Simulation summary

| compound | system | method | remark | result |
|---|---|---|---|---|
| reaction Hf(NH2)CpCl2* → HfCp(NH)Cl2* + H* on Hf/N-terminated HfN(100) | - | r2SCAN+rVV10//rev-vdW-DF2 | this method puts whole depositions too far uphill | energy change of the surface reaction, each species adsorbed on its own -0.27 eV |
| the reaction CHCCHCH2CHC* → CCHCH2CHC* + CH* on Pt(111) | - | r2SCAN+rVV10//rev-vdW-DF2 | not checked against measurements | energy change of the surface reaction, each species adsorbed on its own -0.99 eV |
| reaction Al(N(CH3)2)2(Cp)* → Al(N(CH3)2)2* + (Cp)* on Al-terminated D023-ZrAl3(110) | - | RPBE//rev-vdW-DF2 | this method puts whole depositions too far uphill | energy change of the surface reaction, each species adsorbed on its own -0.62 eV |
| OH-terminated α-Al2O3(0001) with a bridging-OH coverage of 15.3 per nm² | reaction O-H* + O-BCl2* → (O)2BCl* + HCl (later ligand exchange; following O-H* + BCl3 → O-BCl2* + HCl; the grafted B is bonded to one O of the surface), in-plane supercell area 1.37 nm² | RPBE//r2SCAN+rVV10 | not checked against measurements | energy of reaction to the separated products, best of the sites examined -0.52 eV |
| alpha-PdCl2(110) | ligand transfer Cl* + Hacac → acac* + HCl, which hands acac to a top Pd atom (originally bonded to 4 Cl), 1.55 nm² slab cell | rev-vdW-DF2//r2SCAN+rVV10 | not checked against measurements; the product has a lower form | E_rxn, isolated reactants to isolated products 1.91 eV; desorption energy (E_des) of the gas-phase product 0.21 eV |
| non-crystalline Si3N4 with areal densities of 4.3 fluorine atoms/nm² and 4.3 NH groups/nm² | etch step (*N)2(*NH)SiF + HF(g) + HF(g) → (*N)(*NH)SiF2 + *NH + HF(g) (HF breaking the Si-N back bond (to *N), with a second HF as the proton's relay), site: Si, initial bonds: F 1.59 Å, N 1.69 Å, N 1.80 Å, N 1.84 Å, bond broken: 1.80 Å, cell area: 1.16 nm² | rev-vdW-DF2//r2SCAN+rVV10 | not checked against measurements; a ligand bridges two atoms, which the equation doesn't show; its edge-sharing tetrahedra may be unusually reactive; one patch of a glass that a learned potential made; one site of one small amorphous model; the surface is metastable, as it has a lower form | E(separated products) − E(separated reactants) -0.08 eV |
| Ir(cod)* + O* ⟶ Ir* + cyclo[CH(O)CH2CH2CHCHCH2CH2CH]* over iridium(100) | cod: 1,5-cyclooctadiene | RPBE//rev-vdW-DF2 | this method puts whole depositions too far uphill | energy change of the surface reaction, each species adsorbed on its own 1.87 eV |
| the reaction Co(acac)2* → Co(CH3C(O)CHC(CH2)O)(acac)* + H* on Al/Co-terminated CoAl(110) | acac: acetylacetonate | RPBE//rev-vdW-DF2 | this method puts whole depositions too far uphill; the program warned about an electronic state | energy change of the surface reaction, each species adsorbed on its own -0.62 eV |
| reaction AlH2(hfac)* → AlH(hfac)* + H* on Al/Cu-terminated η2-CuAl(001) (axes b < c < a) | hfac: hexafluoroacetylacetonate | optB88-vdW//rev-vdW-DF2 | this method puts whole depositions too far uphill | energy change of the surface reaction, each species adsorbed on its own 0.02 eV |
| bond-breaking step that turns adsorbed CHCHNH2 into adsorbed CHCHNH plus hydrogen adatom on Co/Si-terminated CoSi2(110) | - | RPBE//rev-vdW-DF2 | not checked against measurements | energy change of the surface reaction, each species adsorbed on its own -0.39 eV |
| reaction NiCp(NO)* → Ni(Cp)* + NO* on Si-terminated NiSi2(111) precovered with 15.6 Si per nm² | slab cell with a surface area of 1.15 nm² | RPBE//rev-vdW-DF2 | this method puts whole depositions too far uphill; the surface itself rearranges | energy change of the surface reaction, each species adsorbed on its own 0.07 eV |
| amorphous phase of InGaZnO4 | reaction In-O + HF → In-F + H-O of one molecule with one In-O bond, at one 2.1 Å bond picked for a low product, with the attacked In bonded to 5 O, and the leaving O to 2 In and 2 Zn at angles of 101°, 119° and 128° to the bond | r2SCAN+rVV10 | this method missed its lab check on reaction energies; a learned potential made the glass; the search is unsure in glasses with a metal; the molecule falls apart with no barrier; the attacked bond doesn't fully break | product-state energy with the free molecule plus empty glass as the zero of energy (negative = more stable) -1.34 eV |
| OH-functionalized amorphous HfO2 (6.7 groups/nm²) | reaction O-H* + Si2Cl6 → O-Si(SiCl3)Cl2* + HCl (first ligand exchange; SiCl3 = trichlorosilyl), A_cell = 1.19 nm² | rev-vdW-DF2//r2SCAN+rVV10 | not checked against measurements; one patch of a glass that a learned potential made; other bonds change too | E(separated products) − E(separated reactants) -0.77 eV; pre-desorption reaction energy E_rxn (vs. separated reactants) -0.95 eV; desorption energy E_des of the gaseous product 0.18 eV |
| CH3CH2I* dissociation to CH3CHI* + H* on CO/Ru(0001) with 9.8 CO species/nm² | slab cell with a surface area of 1.02 nm² | rev-vdW-DF2 | not checked against measurements; an adsorbed state may be short-lived | energy change of the surface reaction, each species adsorbed on its own 0.76 eV |
| amorphous phase of Zr2Al2O7 | reaction Zr-O + HBr → Zr-Br + H-O of one molecule with one Zr-O bond, for one 2.03 Å bond chosen for a low-energy transition state, attacked Zr bonded to 7 O, leaving O bonded to 1 Al and 2 Zr at 104° and 129° to that bond | rev-vdW-DF2 on r2SCAN+rVV10 geometries | the same calculation in r2SCAN+rVV10 missed its lab check on reaction energies; a learned potential made the glass; other bonds change too; the search is unsure in glasses with a metal; the molecule falls apart with no barrier; the attacked bond doesn't fully break | product-state energy with the free molecule plus empty glass as the zero of energy (negative = more stable) 0.60 eV |
| amorphous silicon oxycarbide with 9% C and no H (modelled as Si42C10O64) | reaction Si-O + H2S → Si-SH + H-O of one molecule with one Si-O bond, at one 1.66 Å bond picked as typical, with the attacked Si bonded to 3 O and 1 C, and the leaving O to 2 Si at an angle of 129° to the bond | r2SCAN+rVV10 | this method missed its lab check on reaction energies; the glass is a bond-switching model; other bonds change too | product-state energy with the free molecule plus empty glass as the zero of energy (negative = more stable) 1.84 eV |